Simulation summary

Formula  Symmetry  Functional  Remark  Formation enthalpy [eV atom⁻¹]
Ti4MoCu3  P4/mmm  HSE06  doubtful  -0.1
V4CrNi  P4/mmm  HSE06  -  0.1
Ti6WO12  R-3  vdW-DF-cx  doubtful: it includes the strain energy of another functional's geometry  -3.0
Sn3S2I2  C2/m  PBEsol  -  -0.6
Ta4ZnC2S  P-6m2  r²SCAN  -  -0.6
ordered Mg0.25Cd0.5Hg0.25Te  I-42m  PBEsol  -  -0.4
YFe2Ga2C  P4/mmm  WC  doubtful: it includes the strain energy of another functional's geometry  -0.4
ordered Sc2Hf0.5Zr0.5Co3  I4/mmm  r²SCAN  -  -0.4
ordered Mg0.75Zn0.25S  I-42m  r²SCAN  -  -1.5
KGeSb  P3m1  PBEsol  -  -0.2
NbTa5  Cmmm  SevenNet-l3i5 (machine-learned potential)  -  0.0
CoAl2  P4/mmm  SevenNet-l3i5 (machine-learned potential)  -  -0.5